According to HSE06, lead on the indium site (PbIn) (site 2 of 2) in rhombohedral KInCl$_3$ (space group #148) (25% Pb doping) has a calculated maximum gap around the Fermi energy of 0.981 eV, a calculated ε(lowest unoccupied) − ε(highest occupied) of 0.714 eV, a net spin magnetisation per cell of 0.995 μ_B and a largest on-site spin moment of 0.409 μ_B.

At the HSEsol level, a neutral gallium vacancy defect (VGa) (site 1 of 5) in monoclinic Ga$_5$AlN$_6$ (space group #6) (cell size N$_{atoms}$ = 24) (remark: doubtful) shows a calculated maximum gap around the Fermi energy of 0.821 eV.